Computed values

| formula | space group | system | theory | result |
|---|---|---|---|---|
| Ca3La2Si10 | R-3m | - | DFT-r2SCAN | E_form -0.48 eV per atom |
| CuMnP | #131 | - | r2SCAN+rVV10 | magnetization M 0.00 μ_B/atom |
| BiY2As | #141 | - | DFT-r2SCAN | calculated electronic band gap 0.00 eV |
| ZnLi2S2 | #156 | - | r2SCANh | cell volume per atom 16.5 Å^3/atom |
| RbPF6 | P63/mmc | - | DFT-r2SCAN | D_calc 3.23 g/cm^3; energy relative to competing phases 6 meV per atom; cohesive energy per atom 4.20 eV per atom |
| Be2Ni2Si | #139 | - | DFT-r2SCAN | E_form -0.38 eV per atom |
| ThCr2Si2-type LaCo2P2 | I4/mmm | - | DFT-r2SCAN | energy difference ΔE = E(AFM) − E(FM) with both states in the same structure 0.2 meV per magnetic atom; change in ferromagnetic stabilization energy per 1% increase in volume -0.12 meV per magnetic atom; ratio of local moment magnitudes in the ferromagnetic state to those in the antiferromagnetic state 0.97; relative volume difference between parallel and antiparallel spin alignments (parallel minus antiparallel) -0.04 % |
| TlFe(SO4)2 | P-3 | - | DFT-HSE06 | calculated smallest direct gap 3.39 eV |
| Ni5O8 | C2/c | - | r2SCAN+U | cell volume per atom 10.1 Å^3/atom |
| TcFe2Ni3O8 | #166 | - | DFT-r2SCAN | magnetization M 0.07 μ_B/atom |
| MnSrSbAs | #62 | - | DFT-r2SCAN | maximum local magnetic moment 4.01 Bohr magnetons; volume magnetization μ_0M 0.00 T; magnitude of the spin polarization at the Fermi level 0.0 %; energetic preference for ferromagnetism over the lowest-lying alternative ordering -382.8 meV per magnetic atom |
| CrMo4GeB2 | #140 | non-spin-polarized | DFT-r2SCAN | bulk modulus 272 GPa |